Calculated properties

SbO(PO4) (C2/c), interstitial H atom (H_i) | r2SCAN, against HSE06's band edges | interstitial hydrogen donor depth EC − ED: 1.25 eV | energy of the defect's acceptor level (E_VBM = 0): 4.83 eV | ionization energy of the deepest defect level, measured from the nearer band edge: 1.25 eV
Li3GaO3 (C2221), interstitial H atom (H_i) | r2SCAN, against HSE06's band edges | interstitial hydrogen donor depth EC − ED: 1.28 eV | energy of the defect's acceptor level (E_VBM = 0): 4.14 eV | ionization energy of the deepest defect level, measured from the nearer band edge: 1.28 eV
Cs2TeF6 (P31c), interstitial H | r2SCAN+rVV10, against HSE06's band edges | interstitial hydrogen donor depth EC − ED: 2.22 eV | energy of the defect's acceptor level (E_VBM = 0): 3.70 eV | ionization energy of the deepest defect level, measured from the nearer band edge: 2.22 eV
defect chalcopyrite CdAl2S4 (I-4), interstitial H | r2SCAN, against HSE06's band edges | interstitial hydrogen donor depth EC − ED: 1.22 eV | energy of the defect's acceptor level (E_VBM = 0): 2.72 eV | ionization energy of the deepest defect level, measured from the nearer band edge: 1.22 eV
Ba5W2O11 (Immm), interstitial H atom (H_i) | r2SCAN+rVV10, against HSE06's band edges | interstitial hydrogen donor depth EC − ED: 1.05 eV | energy of the defect's acceptor level (E_VBM = 0): 4.01 eV | ionization energy of the deepest defect level, measured from the nearer band edge: 1.05 eV
InCl3 (R-3c), interstitial H | r2SCAN+rVV10, against HSE06's band edges | interstitial hydrogen donor depth EC − ED: 0.26 eV | energy of the defect's acceptor level (E_VBM = 0): 3.41 eV | ionization energy of the deepest defect level, measured from the nearer band edge: 0.26 eV
Li2PdF4 (P21/c), interstitial H atom (H_i) | r2SCAN+rVV10, against HSE06's band edges | interstitial hydrogen donor depth EC − ED: 1.45 eV | energy of the defect's acceptor level (E_VBM = 0): 1.15 eV | ionization energy of the deepest defect level, measured from the nearer band edge: 1.15 eV